First-principles data

Task: estimate the DFT (r2SCAN) result for Ag diffusion along the Σ11 (113)[1-10] symmetric tilt grain boundary in fcc Ir (remark: this method missed its lab check).
Answer: migration energy of the Ag–vacancy pair on Ir sites along [1-10] 1.75 eV and migration energy of the Ag–vacancy pair on Ir sites along [33-2] 2.74 eV